Calculations on a single Cu adatom at an A-type step on Cu(111) with Si in every other edge site with transition-state theory on RPBE with r2SCAN+rVV10's prefactor (remark: the same calculation in r2SCAN+rVV10 missed its lab check on barriers; the added element's arrangement is assumed; the prefactor is assumed, and may be tenfold off) yield a rate per path of descending the step by exchange (25 °C) of 2.5e+09 s⁻¹, a rate per path of descending the step by exchange (100 °C) of 9.5e+09 s⁻¹ and a rate per path of descending the step by exchange (250 °C) of 4.4e+10 s⁻¹.